At the rVV10 level, C6HF5O (#9) (-3% uniaxial strain along [100], other dimensions held) (remark: doubtful) shows a hole mass (harmonic mean over directions) of 6.283 m_e.
According to DFT-PBEsol, LiZrIrSi (#216) has a hole mass (harmonic mean over directions) of 0.663 m_e, a shear modulus (Hill average) of 79.70 GPa, a Young's modulus (Hill average) of 207.2 GPa, an elastic constant C11 of 245.6 GPa and an elastic constant C12 of 135.5 GPa.
According to DFT (r2SCAN), anti-K2NiF4-type K4OBr2 (+3% uniaxial strain along [110]) (remark: doubtful) has a hole mass (harmonic mean over directions) of 1.646 m_e.
According to DFT-PBEsol, PbScAuSe3 (#11) (remark: doubtful: the gap is so narrow that the bands may be inverted) has a hole mass (harmonic mean over directions) of 0.342 m_e.
At the PBEsol+U+D3(BJ) level, Cs2Li4UO6 (#164) shows a hole mass (harmonic mean over directions) of 1.337 m_e.
According to DFT-PBEsol, GaAl4As5 (I-4m2) (+2% uniaxial strain along [110], other dimensions held) has a hole mass (harmonic mean over directions) of 0.197 m_e, an energy relative to the unstrained cell of 2.973 meV/atom and a uniaxial stress, positive in tension of 2.126 GPa.
According to DFT (r2SCAN), InGaS3 (#169) (-3% uniaxial strain along [0001]) has a hole mass (harmonic mean over directions) of 1.618 m_e, an energy relative to the unstrained cell of 3.983 meV/atom and a uniaxial stress, positive in tension of -1.771 GPa.
According to MS-B86bl, chalcopyrite copper aluminum selenide (#122) (-1.5% biaxial strain in the (100) plane) has a hole mass (harmonic mean over directions) of 0.447 m_e, an energy relative to the unstrained cell of 3.175 meV/atom and a mean in-plane stress, positive in tension of -1.378 GPa.
At the OFR2 level, PbHg2SeTe2 (#8) shows a hole mass (harmonic mean over directions) of 0.670 m_e.
When CuAlS2 (I-42d) is measured, the hole mass is 1.1 m_e (single crystal, heavy holes, topmost valence band V1, from exciton translation mass 1.0-1.3, exciton reflectivity analysis). According to WC, CuAlS2 (P42/m) (remark: doubtful: it relaxed to a cell whose proportions differ from the given one's by over 8%) has a hole mass (harmonic mean over directions) of 0.882 m_e, a shear modulus (Hill average) of 8.39 GPa, a Young's modulus (Hill average) of 22.17 GPa, an elastic constant C11 of 30.58 GPa and an elastic constant C12 of 17.66 GPa.
According to GLLB-SC, H3GaNF3 (Aem2) (+2.25% biaxial strain in the (010) plane, other dimensions held) (remark: doubtful) has a hole mass (harmonic mean over directions) of 7.502 m_e.
At the PBEsol+D3(BJ) level, xenon (Xe) (#229) (remark: doubtful) shows a hole mass (harmonic mean over directions) of 1.252 m_e.
According to DFT (r2SCAN), Sc2TaNbO8 (#30) (at 4 GPa) (remark: doubtful) has a hole mass (harmonic mean over directions) of 2.016 m_e.
At the DFT-PBEsol level, Ti3SnO8 (P2) (-0.75% uniaxial strain along [100]) shows a hole mass (harmonic mean over directions) of 1.479 m_e, an energy relative to the unstrained cell of 0.368 meV/atom and a uniaxial stress, positive in tension of -1.327 GPa.
At the DFT-PBEsol level, NaAlTe2 (I-42d) shows a hole mass (harmonic mean over directions) of 0.441 m_e, an elastic constant C11 of 48.13 GPa, an elastic constant C12 of 20.99 GPa, an elastic constant C13 of 20.17 GPa and an elastic constant C33 of 17.30 GPa.
At the GAM level, C5H9Br4Hg2NO2 (#1) (on the lattice of C5H9Cl4Hg2NO2) shows a hole mass (harmonic mean over directions) of 1.418 m_e.
According to SCAN, Ba2SrZr2SnO9 (#164) has a hole mass (harmonic mean over directions) of 1.224 m_e.
According to PBEsol+D3(BJ), InGa7Se7S (#156) (+3% biaxial strain in the (0001) plane) (remark: doubtful: the gap is so narrow that the bands may be inverted) has a hole mass (harmonic mean over directions) of 0.143 m_e.
At the rSCAN level, zinc metagermanate (ZnGeO3) (#11) (remark: doubtful) shows a hole mass (harmonic mean over directions) of 2.109 m_e.
According to DFT (r2SCAN), P2WO6 (#12) (remark: doubtful) has a hole mass (harmonic mean over directions) of 2.322 m_e.
According to DFT-PBEsol, Mg2BiSbN4 (#31) (remark: doubtful) has a hole mass (harmonic mean over directions) of 0.889 m_e.
At the DFT (r2SCAN) level, BiGa2FeO6 (R3) (remark: not the ground state) shows a hole mass (harmonic mean over directions) of 1.976 m_e, a shear modulus (Hill average) of 70.52 GPa, a Young's modulus (Hill average) of 186.2 GPa, an elastic constant C11 of 308.6 GPa, an elastic constant C12 of 155.8 GPa and an elastic constant C13 of 100.3 GPa.
According to rVV10, C12H4F4Cl2Se2 (#2) (remark: doubtful) has a hole mass (harmonic mean over directions) of 1.083 m_e.
According to mBJ, C10H5Cl2NO2 (P-1) (at 1 GPa) (remark: doubtful) has a hole mass (harmonic mean over directions) of 5.789 m_e.
According to DFT-PBEsol, a two-dimensional structure of In3GaTe4 (-0.75% uniaxial strain along a shortest lattice vector) has a hole mass (harmonic mean over directions) of 0.263 m_e, an energy relative to the unstrained cell of 0.337 meV/atom and a uniaxial stress, positive in tension of -0.349 N/m.
According to DFT (r2SCAN), Pb2MgZn3S6 (Pm) (on the lattice of Cd2MgZn3S6) has a hole mass (harmonic mean over directions) of 0.583 m_e.
At the WC level, Sr2Lu2O5 (#123) (remark: doubtful) shows a hole mass (harmonic mean over directions) of 1.553 m_e.
According to revTPSS, Mg2ZrTiO6 (#123) (remark: doubtful) has a hole mass (harmonic mean over directions) of 1.614 m_e.
According to r²SCAN+rVV10, C6H18Cl4P2Si (#14) (at 1 GPa) (remark: doubtful) has a hole mass (harmonic mean over directions) of 2.816 m_e.
According to DFT-PBEsol, Ag3AsO3 (#161) (+0.75% biaxial strain in the (0001) plane) has a hole mass (harmonic mean over directions) of 1.176 m_e, an energy relative to the unstrained cell of 0.302 meV/atom and a mean in-plane stress, positive in tension of 0.725 GPa.
At the WC level, In2CS (#122) shows a hole mass (harmonic mean over directions) of 0.157 m_e.
According to GLLB-SC, InGaAl8As4P6 (#6) (-1.5% biaxial strain in the (001) plane) has a hole mass (harmonic mean over directions) of 0.334 m_e.